First-principles data

GGA-PBEsol run on C3N3Nb2Zr4 [P-3m1, No. 164], +1.2% strain applied along the [11-20] axis finished: mean transverse normal strain = -0.289 %
GGA-PBEsol run on In3Ga2P5 [R3m], +1.5% uniaxial strain along [11-20] finished: mean transverse normal strain = -0.392 %
GGA-PBE run on Al2Y3 [P42/mnm, No. 136], +2.4% strain applied along the [001] axis finished: mean transverse normal strain = -0.655 %
GGA-PBE run on CdS4Sn3 [R-3m, No. 166], +3% strain applied along the [0001] axis finished: mean transverse normal strain = -0.950 %